Simulation summary

Calculations on the recoil ejection of AlF3 from the surface of α-Al2O3(0001) after fluorination, with 15.3 bridging F per nm² (outward normal recoil on the AlF3 moiety as a whole, bridging ligands shared with neighbours included, surface coordination 3 Al-O/3 F-Al, Al 0.84 Å down from the highest atom, 1.37 nm² surface cell, 0 K) with r2SCAN molecular dynamics (remark: not checked against measurements) yield an outward kinetic energy left to the AlF3 once it has escaped (estimated after a recoil of 6.933 eV) of 0.19 eV, an outward kinetic energy left to the AlF3 once it has escaped (estimated after a recoil of 8.001 eV) of 1.07 eV and an outward kinetic energy left to the AlF3 once it has escaped (estimated after a recoil of 13.04 eV) of 5.25 eV.